Computed values

Formula & Symmetry & Functional & Remark & Total magnetic moment per atom [Bohr magnetons per atom] \\
\hline
ScAl2CON & No. 156 & rev-vdW-DF2 & - & 0.00 \\
cesium gadolinium zinc oxide (CsGdZnO3) & No. 63 & DFT (r2SCAN) & - & 0.00 \\
calcium beryllium nitride (CaBe2N2) & No. 140 & rev-vdW-DF2 & - & 0.00 \\
CuTaO3 & C2/m & PBE0 & - & 0.00 \\
Hg2ZnTe2S & No. 36 & r2SCAN+rVV10 & - & 0.00 \\
antiperovskite Sr3SbN & - & r2SCAN+rVV10 & - & 0.00 \\
barium protactinium oxide (Ba5Pa3O12) & No. 189 & DFT (r2SCAN) & the magnetic order is undecided & 0.05 \\
SrNb5Se8 & C2/m & DFT (r2SCAN) & the magnetic order is undecided & 0.00 \\
scandium platinum aluminum silicide (Sc3PtAl3Si2) & No. 189 & DFT (r2SCAN) & - & 0.00 \\
V-Zn compound V3Zn & No. 223 & DFT (r2SCAN) & - & 0.00 \\
CaB2C6 & No. 65 & r2SCAN+rVV10 & - & 0.00 \\
Th4CN3 & No. 139 & DFT (r2SCAN) & - & 0.00 \\